Calculated properties

With r2SCAN, of the electrons alone, at long wavelengths, we obtain for Ga3InSe6 in P1, no. 1 a refractive index n of 2.621 and a birefringence of 0.086.